r2SCAN+rVV10 predicts that polar orthorhombic (Pca21) ZrO2 with uncompensated vacancies on 3.12% of the O sites ((111) film at 0% biaxial strain, Zr32O62 cell) has a mass density ρ of 6.014 g/cc and an effective frequency of the polar lattice vibrations of 313 1/cm.

r²SCAN predicts that an O atom (bonded to 4 In; 3.09 Å from the defect) at interstitial H (charge -1; as H on metal; nearest metals In at 1.9 Å, In at 2.0 Å, In at 2.8 Å, In at 2.8 Å and In at 3.3 Å) in amorphous form of In2O3 (remark: such values missed their lab check; a learned potential made the glass; usually not the lowest form at this charge) has a ¹⁷O C_Q of 1.13 MHz and an asymmetry ηQ of the quadrupole coupling tensor of 0.78.

DD-PBE0 gives O-site vacancy in 1:1 Ga:Zn amorphous oxide (cation atomic ratio) (number of atoms: 162, sample index: 4, Fermi level: CBM, reference: ½O2) (remark: a learned potential made the glass; not checked against measurements; corrected for the glass's own relaxation) an E_form,min + E_mig (long-range), charge +2 of 6.23 eV.

r2SCAN+rVV10 predicts that a full inhibitor layer of 2,2,6,6-tetramethyl-3,5-heptanedione (enol) (bound by Hthd → C11H19O2* + ½ H2) on bare Mo(110) (1.54 nm² cell, 1.3 molecules per nm²) has a largest opening diameter after removal of the most weakly bound molecule of 6.6 Å, a van der Waals surface coverage of 0.71, a diameter of the widest gap between adsorbed molecules of 4.1 Å and an average layer height above the surface, taken at the molecules' uppermost atoms of 5.4 Å.

LC-ωPBE-D3(BJ)/SMD//B3LYP-D4 predicts that the aqueous cleavage of the Si-O bond of Si(OH)-O at a corner of the prism Si6O9, on the edge between its two triangles, whose other corners bear H (a cluster model of SiO2) by water (helped by H3PO4) (3 extra explicit H2O, [etchant] = 1 M, associative pathway) (remark: this method missed its lab check) has a ΔGRC relative to isolated reactants (T = 25 °C) of 16.3 kJ/mol, a Gibbs free energy of the first transition state (Si-O bond formation) relative to the separated reactants at 25 °C of 61.6 kJ/mol, a Gibbs energy change from the separated reactants to the first intermediate (adduct) at 25 °C of 44.5 kJ/mol, a ΔG‡ of TS2 (2 H transfers) measured from the separated reactants at 25 °C of 64.3 kJ/mol, a G_rel of intermediate 2 (adduct, 25 °C, reference: reactants at infinite separation) of 65.4 kJ/mol and a Gibbs free energy of the third transition state (Si–O cleavage with 3 H transfers) relative to the separated reactants at 25 °C of 97.2 kJ/mol.

LDA gives perovskite SrHfO3 ((001) film at -1% biaxial strain, space group P21/m, pseudocubic axes a ≤ b, single domain at 0 K and fixed strain) (remark: not checked against measurements) an isotropic average of the static dielectric tensor of 26.5, a static dielectric constant εs normal to the film plane of 29.1, an εs along a of 23.9, a static dielectric constant along b of 26.6 and a static relative permittivity along the c axis of 29.2.

r²SCAN gives wurtzite AlN co-doped with Zn (8.33% of cation sites) and Ti (8.33% of cation sites) ((0001) epitaxial film, -2% biaxial strain, alloy modeled by one Al40Zn4Ti4N48 SQS) (remark: not checked against measurements) a lattice constant a of 3.078 Å and a cell length c of 5.062 Å.

ωB97M-V//PBE0-D3(BJ) predicts that the gas-phase reaction ZrCl3(NH2) → ZrCl2(NH2) + Cl (remark: not checked against measurements) has a bond strength as the dissociation enthalpy at T = 298 K of 480.9 kJ/mol, a Gibbs energy change on reaction at 298 K and 1 bar of 445 kJ/mol, a Gibbs energy change on reaction at 500 K and 1 bar of 420 kJ/mol and a Gibbs energy change on reaction at 700 K and 1 bar of 395 kJ/mol.

r2SCAN+rVV10 predicts that the reaction Ge2H6(g) → GeH3* + GeH3* (dissociative adsorption; the two halves go to facing atoms of two dimer rows) at whichever two nearby dimer atoms give the lowest path (bare Ge and bare Ge) on clean Si(001)-2×1, with its top two layers of Ge (2.36 nm² cell) has a ZPE shift of the forward reaction barrier, from the adsorbed state of 0.01 eV, a ΔE_ZPE of the TS with respect to the separated reactants of 0.01 eV, a zero-point energy correction to the adsorption energy before reaction of 0.00 eV and a change in the product's energy relative to the separated reactants on including ZPE of 0.03 eV.

PBE0-D3(BJ) predicts that the gas-phase reaction AlMe3(SMe2) → AlMe3 + Me2S (remark: this method missed its lab check) has a bond strength as the dissociation enthalpy at T = 298 K of 76.2 kJ/mol and an entropy of reaction, ΔS_rxn (T = 298 K, P = 1 bar) of 155 J/(mol K).

r²SCAN predicts that an O atom (bonded to 2 Ga and 1 Zn; 2.56 Å from the defect) at an O vacancy holding one H (charge -1; as H on metal; the missing O was bonded to 1 In and 2 Ga; nearest metals Ga at 1.4 Å, In at 1.9 Å, Ga at 2.1 Å, In at 3.4 Å and Ga at 3.5 Å) in amorphous mixed oxide of indium, gallium and zinc in the atomic proportions 1:4:1 (remark: not checked against measurements; a learned potential made the glass; metals trap two of the electrons, and in HSE06 such forms are almost never as stable as charge +1; without the cell's charged background, about 0.2 eV higher per unit of positive charge; with the core hole its sign may differ) has an O 1s binding energy shift without final-state effects, relative to the O average in the defect-free film of 0.02 eV and an initial-state O 1s core-level binding energy shift relative to the same atom in the defect-free structure of -0.15 eV.

HSE06 ΔSCF on r2SCAN geometries gives an In atom (with a share of the trapped electrons; neighbours O at 2.11, 2.16, 2.26 and 2.28 Å; nearest metal In at 2.72 Å; 4.43 Å from the defect) at interstitial H (charge -1; as a hydroxyl; nearest metals Ga at 2.3 Å, In at 2.5 Å, In at 2.5 Å, In at 2.8 Å and Ga at 2.9 Å) in amorphous mixed oxide of indium, gallium and zinc in the atomic proportions 3:1:1 (remark: not checked against measurements; a learned potential made the glass; it may ionize in a larger cell; metals trap two of the electrons, and in HSE06 such forms are almost never as stable as charge +1; includes a lasting rearrangement of the glass; without the cell's charged background, about 0.2 eV higher per unit of positive charge) an In 3d XPS binding energy shift vs. the mean over In atoms in the defect-free film of -0.52 eV.

RPBE on r2SCAN+rVV10 geometries predicts that single Zn atom on freestanding 1T-SnS2 monolayer with one S vacancy in the top S layer (remark: not checked against measurements; may not be converged; a lower state that displaces an atom of the sheet isn't counted) has a penetration barrier through the sheet from the most stable site of 1.75 eV.

HSE06 predicts that the oxygen vacancy neighboring interstitial hydrogen in alpha-quartz GeO2 [P3_121] (charge 0, spin 1/2, about C1 symmetry, nucleus: H with 1 O at 0.98 Å, part of the defect, 3.39 Å from the atom with the most spin) (remark: this charge is never the stable one) has an isotropic ¹H HFCC a_iso of -1.27 MHz, an axial component b of the ¹H hyperfine tensor (with A∥ = a + 2b) of -1.65 MHz and an atomic spin population (Voronoi partitioning) of 0.003 electrons.

CCSD(T)//ωB97X-D3(BJ) gives the gas-phase ion-pair formation e⁻ + SiHMe(OEt)2 → SiHMe(OEt)⁺ + OEt⁻ + e⁻ (remark: not checked against measurements) a minimum energy thermochemically required for the reaction at 0 K of 9.88 eV.

ωB97X-D3(BJ) predicts that gaseous ClNO (name: nitrosyl chloride) has a Hirshfeld charge on N of 0.15 e, a Hirshfeld charge on O of 0.02 e and a Hirshfeld charge on Cl of -0.17 e.